Calculated properties

| formula | space group | system | method | remark | result |
|---|---|---|---|---|---|
| NaLi₃Nb₄O₁₂ | Im-3m | - | DFT-HSE06 | - | mean atomic volume 12.0 Å³ per atom |
| CrPt₅ | P4/mmm | biaxial ε∥ = -1%, (001) plane | PET-OMat-S (machine-learned potential) | - | mean atomic volume 14.8 Å³ per atom |
| CaMgO₂ | Pmmn | - | RPA@r2SCAN | - | formation energy from the elements -3.06 eV per atom |
| anti-CdCl2-type Cs₂O | - | biaxial ε∥ = +1.5%, (0001) plane | PET-OMat-S (machine-learned potential) | without LO-TO splitting | maximum zone-center phonon frequency (no LO-TO splitting) 252 cm^-1 |
| 1T-HfSe2 | P-3m1 | - | DFT (LDA) | without LO-TO splitting | maximum zone-center phonon frequency (no LO-TO splitting) 221 cm^-1 |
| CuIn₆Sb₂ | P-62m | - | DFT-r2SCAN | - | mean atomic volume 25.5 Å³ per atom |
| AgMnTe₂ | Cm | - | DFT-r2SCAN | - | mean atomic volume 27.1 Å³ per atom |
| GeSi₇ | R-3m | - | DFT-r2SCAN | - | mean atomic volume 20.4 Å³ per atom |
| HgTl2PbBr4 | C2/m | -1% biaxial strain in the (100) plane | DFT-PBEsol | - | mean atomic volume 32.1 Å³ per atom |
| Pb₅STe₂Se₂ | Imm2 | +1.5% [010] uniaxial strain | DFT-r2SCAN | - | mean atomic volume 31.5 Å³ per atom |
| CoPt₂PdSi₄ | Pm | - | PET-OMat-S (machine-learned potential) | without LO-TO splitting | maximum zone-center phonon frequency (no LO-TO splitting) 422 cm^-1 |
| CrFe₃ | P-6m2 | - | BLYP | - | DOS within ~0.2 eV of EF 1.440 states/eV per atom; average vF 2.575 10⁵ m/s; energy difference ΔE with respect to the R-3m phase 134.7 meV atom⁻¹ |